Simulation summary

Within WC, Ge3Si3N8 in R-3m is found to have a hole mass (harmonic mean over directions) of 0.629 m_e.
ZrNb2MoN4 in P-3m1 (+2% biaxial strain in the (11-20) plane) was studied in LDA, where its density of states within about 0.2 eV of the Fermi level equals 0.359 states/eV per atom.
Within GGA-PBEsol, FeCoNi in I4mm is found to have a lattice constant a of 2.451 Å, a lattice constant c of 10.63 Å, a density of 9.020 g/cm³ and a mean distance to the nearest neighbour of 2.450 Å.
Within PET-OMat-S (machine-learned potential), Ru3RhCo2Al6 in Cmmm (+0.8% biaxial strain in the (001) plane) is found to have an energy relative to the unstrained cell of 1.717 meV/atom and a mean in-plane stress, positive in tension of 2.633 GPa.